Calculated properties

| Compound | Symmetry | System | Theory | Remark | Result |
|---|---|---|---|---|---|
| a free-standing (0001) film of 4 cation layers cut from wurtzite (P63mc) GaN | - | 2×2 cell, with 3 × (F⁻ added on the positive face and H⁺ added on the negative face) per 35 Å² cell | one-shot HSE06 on r2SCAN+rVV10 orbitals and geometries | not checked against measurements | γ_surf (mean of both faces, relative to the crystal and free HF at 0 K) 0.17 J/m²; relative energy (bulk P63mc wurtzite plus free HF at 0 K set to zero) 45.9 meV per cation |
| reaction Ru(Cp)* → Ru(cyclo[CCHCHCHCH])* + H* on Ru(0001) precovered with 3.9 O per nm² | - | slab cell with a surface area of 1.02 nm² | rev-vdW-DF2 | - | breaking C-H bond distance at the TS 1.57 Å; ν‡ (magnitude of the imaginary frequency, fixed slab) 755 cm^-1; net adsorbate charge at the transition state from Bader analysis -0.02 e; zero-point vibrational energy correction to the forward reaction barrier -0.17 eV |
| a-InGaZnO (In:Ga:Zn = 4:2:3) | - | Zn atom (bonded to 4 O; 2.35 Å from the defect) at interstitial H (charge +1; as a hydroxyl; nearest metals Zn at 2.3 Å, Zn at 2.6 Å, Zn at 2.7 Å, In at 2.8 Å and In at 2.8 Å) | DFT (r2SCAN) | not checked against measurements; a learned potential made the glass; without the cell's charged background, about 0.2 eV higher per unit of positive charge; with the core hole its sign may differ | initial-state contribution to the Zn 1s binding energy shift from the average over Zn atoms in the defect-free film 0.40 eV; initial-state Zn 1s core-level shift (CLS) from the same atom's binding energy in the pristine structure 0.29 eV |
| MoCp adsorbed on Mo(321) | - | - | optB88-vdW//rev-vdW-DF2 | the same calculation in rev-vdW-DF2 missed its lab check | energy of formation from Mo(s), CH4(g) and H2(g) 4.00 eV |
| thermal atomic layer deposition of MoSi2 on the Si-terminated (10-11) surface of hexagonal MoSi2 using MoCl5 followed by Si2H6 | - | doses: 10 Pa for 2 s then 100 Pa for 10 s, with 5 s purges | a mean-field microkinetic model on r2SCAN+rVV10//rev-vdW-DF2 (worse than guessing on published processes) | this model missed its lab check; some by-products' volatility is assumed; saturation is unsure, as dense layers rebuild the surface; etching; that may be false, as this functional puts deposition too far uphill; the amount may depend on the film's assumed reach | net Mo loading per cycle at T = 400 °C -5.0 atoms/nm²; net Si loading per cycle at T = 400 °C -10 atoms/nm² |
| isolated Ga atom dissolved in borosilicate glass (B/Si = 4/15) | - | ensemble mean over amorphous models, lowest-energy site in each | PBEsol on r2SCAN geometries | not checked against measurements; the glass is a bond-switching model | ε(1+/0) − Ev 4.31 eV |
| gas-phase dissociative ionization e⁻ + ZrMe2 → ZrMe + CH3⁺ + 2 e⁻ | - | - | B2GP-PLYP-D3(BJ)//ωB97X-D3(BJ) | not checked against measurements; a ground state's spin is unsure; spin-contaminated | 0 K thermochemical threshold energy 12.75 eV |
| Cu substitution for Si at the (011) TB in MnP-type NiSi | - | most stable solute configuration, Γ = 1/0.66 atoms/nm² | DFT (r2SCAN) | - | shortest Cu-Ni distance from the solute 2.33 Å; shortest Cu-Si distance from the solute 2.49 Å; q_Bader of the Cu solute 0.04 e; V_Vor(Cu solute) 13.0 Å3 |
| gaseous Hf(N(CH3)2)3Cl | - | - | ωB97X-D3(BJ) | - | net dipole moment 3.08 D |
| amorphous SiO2 with 4.1 OH per 100 Å² of surface | - | reaction [CHO2]* + Hf(NMe2)4 → NMe2* + [CHO2]Hf(NMe2)3 (Hf(NMe2)4 = tetrakis(dimethylamido)hafnium) at a full inhibitor layer of HCOOH (bound by HCOOH + OH* → CHO2* + H2O; 4.1 per nm²), less one molecule per cell,, in-plane cell area 1.45 nm² | optB88-vdW//r2SCAN+rVV10 | not checked against measurements; a higher saddle may lie on the way; one patch of a glass that a learned potential made; the slab has a lower form | ΔETS (vs. separated reactants) -0.36 eV; Ea from the adsorbed state 0.87 eV |
| ZrSi2 | Cmcm | randomly placed Zr vacancies, 11.8 per 100 lattice sites, or 35% of the Zr sites, atoms at rest, averaged over directions | PBEsol + Kubo-Greenwood | not checked against measurements; many defects may have changed form on relaxing; a cell changed shape, which a film might not allow | electrical resistivity in the T → 0 limit 155 μΩ·cm; concentration-normalised residual resistivity of the defects 13 μΩ cm per % of sites |
| Zn and Hf co-doped wurtzite AlN (16.7% and 16.7% of cation sites, respectively) | - | (0001) film, equibiaxial strain -3%, one SQS realization, cell contents Al32Zn8Hf8N48 | DFT (PBEsol) | the same calculation in r2SCAN+rVV10 missed its lab check | thickness coupling coefficient kt² 5.8 % |
| amorphous InGaZnO4 | - | In atom (neighbours O at 2.11, 2.12, 2.17, 2.18, 2.24 and 2.51 Å; nearest metal Ga at 3.08 Å; 5.15 Å from the defect) at an O vacancy holding one H (charge 0; as H on metal; the missing O was bonded to 2 Ga and 1 Zn; nearest metals Zn at 1.8 Å, Ga at 1.9 Å, Ga at 1.9 Å, Zn at 3.2 Å and In at 3.3 Å) | HSE06 on r2SCAN geometries | not checked against measurements; a learned potential made the glass; it may ionize in a larger cell; this method's Ga and In couplings were 30 to 70% too small in two measured radicals; the isotropic part lacks core polarization; this form is never the stable one in HSE06 | ¹¹⁵In isotropic hyperfine coupling constant 207 MHz; A_min(¹¹⁵In) (hyperfine principal value of smallest magnitude) 203 MHz; ¹¹⁵In HFCC (intermediate-magnitude principal component) 203 MHz; largest-magnitude principal value of the ¹¹⁵In hyperfine tensor 216 MHz |
| gas-phase reaction [ZnHMe]2 → 2 ZnHMe | - | - | ωB97M(2)//PBE0-D3(BJ) | not checked against measurements | ΔH_diss at 298 K 39.8 kJ mol⁻¹ |
| HfO2 | Pca21 | Nb on Hf's site, in the growth that favours it most, with chemical potentials relative to the elements of -0.73 eV for Nb and -3.7 eV for Hf | r2SCAN with HSE06 band edges | not checked against measurements | E_form at the VBM (q = +1) -3.39 eV; E_form at the VBM (q = 0) 0.51 eV; E_form at the VBM (q = -1) 4.84 eV; E_form at the VBM (q = -2) 10.40 eV; E_form at the VBM (q = -3) 15.60 eV; E_form at the VBM (q = -4) 21.00 eV |
| 3C-SiC (F-43m) with Te on 0.926% of the Si sites (4.5×10²⁰ cm⁻³) | - | periodic array of neutral dopants, at the undoped r2SCAN lattice, no spin-orbit coupling | LAK on r2SCAN geometries | not checked against measurements | carrier group velocity at the Fermi surface divided by that of the pristine host band, corrected for the array's zone folding 0.96; retained spectral weight (unfolded band, Fermi surface) 82 %; proportion of the band's wavefunction weight on Te sites at E = EF 11 %; projected weight of the undoped band on the atom to be replaced, at the Fermi surface 0.7 % |